## bixbyite In2O3, complex formed by gallium substituting for indium and zinc substituting for indium (Ga_In–Zn_In), charge 0, spin 1/2, on the In site with 6 O at a mean 2.18 Å and the In site with 6 O at a mean 2.19 Å, about C1 symmetry, nucleus: O with 4 In at 2.13 to 2.27 Å, 2.71 Å from the atom with the most spin
DFT-HSE06 results
remark: a lower, rearranged state exists
PAW-sphere p spin population of the atom: 0.053 electrons

## HCHO on Ir(111) precovered with C5HF6O2 (hfac) at 1.9 per nm², 1.61 nm² cell, hfac: hexafluoroacetylacetonate
RPBE//rev-vdW-DF2 results
remark: the same calculation in rev-vdW-DF2 missed its lab check on clean surfaces; an adsorbed state may be short-lived; the clean surface's cell may differ in width
change in adsorption energy relative to the clean surface (positive = weaker binding): 0.21 eV

## HfZrO4 [Pc], complex formed by lanthanum substituting for zirconium and tungsten substituting for hafnium (La_Zr–W_Hf), polar orthorhombic phase, Hf and Zr in alternate (001) planes, charge 0, spin 1/2, about C1 symmetry, nucleus: O with 1 W at 1.94 Å, 1 Zr at 2.24 Å and 1 Hf at 2.25 Å, 1.94 Å from the atom with the most spin
r²SCAN on HSE06 geometries results
electric quadrupole interaction constant eQV_zz/h of O-17: 3.69 MHz
atomic spin population (Voronoi partitioning): 0.062 electrons

## O-doped AlAs (F-43m, 6.25% of As sites substituted, 1.4×10²¹ cm⁻³), periodic array of neutral dopants, at the undoped r2SCAN lattice, site symmetry 3m
DFT-r2SCAN results
remark: not checked against measurements
mean NN distance dNN of O: 2.247 Å
shortest O nearest-neighbor distance: 1.919 Å
maximum nearest-neighbour distance of O: 3.231 Å
deviation of the oxygen position from the ideal site: 0.69 Å
spin magnetic moment per dopant atom: 0.98 Bohr magnetons
mean radius R1 of the replaced atom's first coordination shell in the dopant-free host: 2.459 Å

## reactant-side complex in the gas-phase protolytic ligand exchange InCl3 + HN(CH3)2 → In(N(CH3)2)Cl2 + HCl, singlet
ωB97X-D3(BJ) results
S − ΣS(free reactants) at 298 K, 1 bar: -160.6 J/(mol K)
overall charge on the first reactant's atoms by Hirshfeld (stockholder) partitioning: -0.31 e

## rutile GeO2 [P42/mnm], manganese substituting for germanium (Mn_Ge), net spin 3 μB at charge 0 and 4 μB at charge -1
r²SCAN + one-dimensional multiphonon theory with HSE06 coupling results
remark: a lower electronic state was found; other routes probably dominate; such values missed their lab check badly, and real capture can be far faster
hole-capture cross section of the -1 charge state at room temperature, direct multiphonon process: 3.6e-23 cm²

## amorphous In-Ga-Zn-O (In:Ga:Zn = 5:1:6), In atom (with a share of the trapped electrons; neighbours O at 2.16, 2.18 and 2.21 Å; nearest metal Zn at 3.06 Å; 2.33 Å from the defect) at an O vacancy holding two H (charge 0; as one H on metal and a hydroxyl; the missing O was bonded to 2 In and 1 Ga; nearest metals Ga at 1.9 Å, In at 2.3 Å, In at 2.5 Å, Zn at 3.2 Å and Zn at 3.8 Å)
DFT-r2SCAN results
remark: such values missed their lab check, which had only other elements; a learned potential made the glass; it may ionize in a larger cell
C_Q(¹¹⁵In): -250 MHz
EFG asymmetry parameter η: 0.54

## α-cristobalite SiO2(101) with 4.9 single silanols per nm², surface O atom (bonded to H and Si, and to Fe of the adsorbate; level with the adsorbate-free surface's top heavy atom) beside the adsorbed product of the step O-Fe(C5H5)* + H2O → O-Fe(OH)* + CpH (earlier: FeCp2 binds at O-H and loses Cp as CpH), coverage 0.61 per nm²
r²SCAN ΔSCF on r²SCAN+rVV10 geometries results
remark: its lab check passed, but had no case like this; the product may have lower forms
O 1s BE shift from the substrate line (initial-state part only): 1.11 eV